DFT results

formula; system; method; remark; result
amorphous InGaZnO₄ generated with a cooling rate of 270 K/ps; "O atom (bonded to 1 In, 1 Ga and 1 Zn; to 1 In, 1 Ga and 2 Zn without the defect; 3.05 Å from the defect) at an O vacancy (charge +2; the missing O was bonded to 1 In and 2 Zn; nearest metals Zn at 1.9 Å, Zn at 2.3 Å, In at 2.4 Å, Zn at 3.3 Å and In at 3.3 Å)"; r²SCAN; "such values missed their lab check; a learned potential made the glass"; "¹⁷O quadrupole coupling C_Q (eQV_zz/h) -5.16 MHz; η (EFG) 0.76"
amorphous mixed oxide of indium, gallium and zinc in the atomic proportions 3:1:1; O atom (bonded to 3 In and 1 Zn at 2.00 to 2.20 Å), defect-free, quenched sample 3; HSE06 on r²SCAN geometries; "such values missed their lab check; a learned potential made the glass"; ¹⁷O quadrupole coupling C_Q (eQV_zz/h) 2.26 MHz